First-principles data

full-Heusler AlFe₂Ta (biaxial ε∥ = +1.6%, (110) plane) was studied in r²SCAN, where its strain energy equals 9.636 meV atom⁻¹ and its mean in-plane normal stress in the tension-positive convention equals 7.556 GPa.
Within vdW-DF2, trigonal Cd₃Mg₃Se₅Te [P3m1, trigonal] (uniaxially strained by -1.6% along [0001]) is found to have a strain energy of 1.361 meV atom⁻¹ and a uniaxial normal stress (compression negative) of -0.844 GPa.
Within r²SCAN, cubic Bi₁₂O₂₀Sn [I23, cubic] (uniaxially strained by -1.2% along [111]) is found to have a strain energy of 0.518 meV atom⁻¹ and a uniaxial normal stress (compression negative) of -0.843 GPa.
AlN [P42/mnm] (-1% biaxial strain in the (110) plane) was studied in DFT-LDA, where its strain energy equals 3.041 meV atom⁻¹ and its mean in-plane normal stress in the tension-positive convention equals -4.654 GPa.
Within HSE, NbP2 [C2/m] (+0.5% biaxial strain in the (001) plane) (remark: doubtful: the cell isn't fully relaxed) is found to have a strain energy of 0.900 meV atom⁻¹ and a mean in-plane normal stress in the tension-positive convention of 1.748 GPa.
TaNiGa [F-43m] (-2% biaxial strain in the (001) plane) was studied in GGA-PBEsol, where its strain energy equals 12.91 meV atom⁻¹ and its mean in-plane normal stress in the tension-positive convention equals -6.931 GPa.
Within GFN1-xTB (tight binding), rhombohedral ordered Ga₀.₅Al₀.₅P₀.₅As₀.₅ [R3m, rhombohedral] (uniaxially strained by -2% along [0001]) is found to have a strain energy of 3.077 meV atom⁻¹ and a uniaxial normal stress (compression negative) of -2.232 GPa.
rhombohedral ordered In₀.₇₅Ga₀.₂₅P₀.₅Sb₀.₅ [R3m, rhombohedral] (biaxial ε∥ = +3.6%, (0001) plane) was studied in SevenNet-0 (machine-learned potential), where its strain energy equals 15.07 meV atom⁻¹ and its mean in-plane normal stress in the tension-positive convention equals 2.146 GPa.
tetragonal AgSi₃Sr [I4mm, tetragonal] (biaxial ε∥ = +1.2%, (110) plane) was studied in PET-MAD-S 1.6 (machine-learned potential), where its strain energy equals 1.783 meV atom⁻¹ and its mean in-plane normal stress in the tension-positive convention equals 1.210 GPa.
Within vdW-DF3-opt1, cubic Ba₂O₆SeZn [Fm3̄m, cubic] (biaxial ε∥ = +1.2%, (001) plane) is found to have a strain energy of 1.041 meV atom⁻¹ and a mean in-plane normal stress in the tension-positive convention of 1.169 GPa.
Within r²SCAN+SOC, Pt2AgAu [P2/m] (+2% biaxial strain in the (001) plane) (remark: doubtful) is found to have a strain energy of 11.85 meV atom⁻¹.
half-Heusler PdSbSc (biaxial ε∥ = +0.5%, (001) plane) was studied in GGA-PBEsol, where its strain energy equals 0.487 meV atom⁻¹ and its mean in-plane normal stress in the tension-positive convention equals 0.798 GPa.
Within PET-OMAD-S (machine-learned potential), Mg2Zn3Al [R-3m] (+0.8% biaxial strain in the (0001) plane) is found to have a strain energy of 0.773 meV atom⁻¹ and a mean in-plane normal stress in the tension-positive convention of 0.942 GPa.
IrIn6 [P4/mmm] (+1.5% biaxial strain in the (110) plane) was studied in HISS, where its strain energy equals 3.025 meV atom⁻¹ and its mean in-plane normal stress in the tension-positive convention equals 1.119 GPa.
ZnTa2O6 [P42/mnm] (+3% uniaxial strain along [001]) was studied in r²SCAN, where its strain energy equals 8.785 meV atom⁻¹ and its uniaxial normal stress (compression negative) equals 8.091 GPa.
rhombohedral ordered Mg₀.₂₅Zn₀.₇₅S₀.₅Se₀.₅ [R3m, rhombohedral] (uniaxial [0001] strain of +1%, laterally clamped) was studied in r²SCAN+D3(BJ), where its strain energy equals 0.860 meV atom⁻¹ and its uniaxial normal stress (compression negative) equals 1.270 GPa.
Within r²SCAN, delafossite AgAlO₂ [R3̄m, rhombohedral] (biaxial ε∥ = -0.5%, (0001) plane) is found to have a strain energy of 0.785 meV atom⁻¹ and a mean in-plane normal stress in the tension-positive convention of -2.014 GPa.
rhombohedral AsGaInN [R3m, rhombohedral] (biaxial ε∥ = -3%, (0001) plane) was studied in DFT-LDA, where its strain energy equals 17.32 meV atom⁻¹ and its mean in-plane normal stress in the tension-positive convention equals -5.339 GPa.
Mn2AlGe [I4mm] (-1% uniaxial strain along [110]) was studied in SevenNet-l3i5 (machine-learned potential), where its strain energy equals 0.720 meV atom⁻¹ and its uniaxial normal stress (compression negative) equals -1.643 GPa.
monoclinic Cl₂Pb [P2₁/m, monoclinic] (+1.5% (100) biaxial strain, out-of-plane dimension fixed) was studied in vdW-DF2, where its strain energy equals 2.573 meV atom⁻¹ and its mean in-plane normal stress in the tension-positive convention equals 0.821 GPa.
rhombohedral Cd₂O₆SbY [R3, rhombohedral] (applied [0001]–[112̄0] shear of +0.75%) was studied in r²SCAN, where its strain energy equals 0.173 meV atom⁻¹ and its shearing stress equals 0.563 GPa.
Within r²SCAN, trigonal AlAs₃Bi₃In₅ [P3m1, trigonal] (uniaxially strained by -1% along [112̄0]) is found to have a strain energy of 0.640 meV atom⁻¹ and a uniaxial normal stress (compression negative) of -0.611 GPa.
NbPtGa [F-43m] (+1% uniaxial strain along [001]) was studied in MS-PBEl, where its strain energy equals 0.654 meV atom⁻¹ and its uniaxial normal stress (compression negative) equals 1.241 GPa.
3R-S₂W (uniaxially strained by +0.5% along [112̄0]) was studied in r²SCAN+rVV10, where its strain energy equals 0.319 meV atom⁻¹ and its uniaxial normal stress (compression negative) equals 1.180 GPa.